1. Hf₄CN₃ [No. 221]: PET-MAD-S 1.6 (machine-learned potential) Hill-averaged shear modulus G_H 154.5 GPa, polycrystalline Young's modulus (Hill) 383.6 GPa, mixing energy relative to HfN and HfC in the Fm3̄m structure -44.66 meV/atom, isotropic Poisson ratio (VRH) 0.241, isotropic aggregate V_P 5.805 km/s, shear sound speed (polycrystalline) 3.389 km/s
2. NaCl-type tin monoarsenide: DFT (PBE) (remark: doubtful) mean density of states in a window of roughly ±0.4 eV centred on E_F 0.352 states/eV per atom
3. tetragonal rutile tin(IV) oxide, neutral vacancy on the Sn sublattice, 24-atom host supercell: HSE06 hybrid DFT (remark: doubtful) calculated maximum gap around the Fermi energy 0.755 eV [experimental value: undoped SnO2 (tetragonal, P42/mnm): band gap 3.6 eV]
4. Rb₂PdC₂ [No. 164], B-on-C substitution, doped at 1 in 12, biaxially strained by -0.75% in the (0001) plane: DFT (PBE) (remark: doubtful) net spin magnetic moment per cell 1 μB